Computed values

crystal; symmetry; case; functional; remark; VBM depth below vacuum [eV]
rhombohedral RbAlSbH(112̄0) surface; No. 160; film thickness 17.5 Å; HSE06; -; 4.02
monoclinic ThSe₂Cl₂; No. 12; ultrathin sheet, thickness 1 layer; MGGAC; -; 6.61
rhombohedral Lu₂PbCl₂; No. 166; ultrathin sheet, thickness 1 layer; HSE03; -; 3.36
orthorhombic Si₂GeSn(100) surface; No. 40; 8.0 Å slab, dangling bonds saturated with H; sX-LDA; -; 4.87
trigonal Ga₂Al₂NP₃(112̄0) surface; No. 156; film thickness 3.7 Å; PBEsol+D3; -; 5.72
Mo2SSe2Te; C2/m; sheet, 2 layers; r²SCAN; -; 5.83
KAsF6; C2/m; (010) surface, 3.8 Å film; HSE06; -; 10.99
rhombohedral Na₃SmBr₆(112̄0) surface; No. 148; film thickness 3.7 Å; HSE06; doubtful: this k-mesh is coarse for a metal; 7.44